| crystal | space group | theory | result |
|---|---|---|---|
| F6Mn2Na | P42/mnm | DFT-PBE | volume per atom 13.1 Å3/atom |
| BeMgTe2 | Pna21 | DFT (r2SCAN) | magnetization M 0.00 μ_B/atom |
| BeNb6Ti | Pm-3 | DFT (r2SCAN) | ΔHf 0.06 eV atom⁻¹ |
| Bi2F6IRb | P-3m1 | DFT (r2SCAN) | electronic part of the relative permittivity at the r²SCAN level 3.73 |